Computed values

Compound & Symmetry & System & Method & Result \\
\hline
Ag2SnTiS4 & Pmn21 & (110) surface, 10.5 Å film & MVS & electron affinity 4.14 eV \\
Ni2AgIn2 & - & (0001) film, about 10 Å thick (on the ordered crystal's own axes), with Pd for the outermost In & PBEsol & mean distance to the nearest neighbour 2.489 Å; height between the outermost atoms 8.440 Å; distance from a replaced site to the nearest atom of the rest of the film 2.411 Å \\
HfTi₄C₅ (001) surface & I4/m & 8.7 Å thick film & MACE-MPA-0 (machine-learned potential) & surface energy 2.09 J/m2 \\
Al₂Se₅ & C2/m & - & N12-SX & calculated band gap 2.20 eV \\